Simulation summary

With HSEsol, we obtain for the (0 1 0) facet of Rb2AgTaS4 (space group Fddd) (6.8 Å film) a CBM depth below vacuum of 2.09 eV.
Calculations on FeIr3Ga2 (space group P4/mmm) with PBEsol (remark: without LO-TO splitting) yield a highest optical phonon frequency at Γ of 264 cm-1.
With HSE06, we obtain for a neutral Y-site vacancy in a sheet of yttrium iodide (YI3) (32-atom cell) (remark: doubtful) a CBM depth below vacuum of 6.16 eV.
Calculations on layered hexagonal MgMoN2 with HSE06 yield a computed E_gap of 1.24 eV.
With HSE06, we obtain for CsKAs3 (space group Fmmm) (remark: doubtful) a m_e* of 0.51 mₑ.
With r2SCAN, we obtain for the (001) surface of WGe2 (space group Pnma) (12.8 Å film) a surface energy σ of 2.55 J m⁻².
With r2SCAN+SOC, we obtain for Sn substituting for As in La2AsSe (space group I41/amd) (1 in 8) (remark: doubtful: it includes the strain energy of another functional's geometry) a substitutional energy of 2.05 eV.
With LDA, we obtain for MnAlSi (space group P4/nmm) an average DOS within approximately ±0.2 eV of the Fermi level of 0.588 states/eV per atom, a spin polarization P close to the Fermi level of -59.63 % and a maximum site-projected spin moment of 1.750 μB.